Simulation summary

the gas-phase dissociation tBu-amd⁺ (rearranged) → (CH3)2CNC(CH3)NC(CH3)3⁺ + CH3, parent molecule: the neutral radical of the N,N'-di-tert-butylacetamidinato ligand by ωB97M-V//ωB97X-D3(BJ) (remark: not checked against measurements) → energy change on dissociation at 0 K 3.28 eV
GaCl₃ on the clean wurtzite ZnO(101̄0) surface, not dissociated, surface concentration 0.75E14 cm-2 by RPBE-D3//r2SCAN+rVV10 (remark: not checked against measurements; counts from the monomer, though the vapour can be largely dimers) → adsorbate binding energy Eb (more negative = stronger binding) -2.72 eV